monoclinic MoCaN3 [C2/m] by DFT-HSE06 -> calculated minimum direct band gap 1.76 eV
tetragonal CuAg2AsS4 [I-4] by DFT-HSE06 -> calculated minimum direct band gap 1.55 eV, bandgap calculated with spin–orbit coupling (SOC) 1.53 eV, density 4.69 g/cm³, signed distance to the hull of all other phases (positive above) 6 meV/atom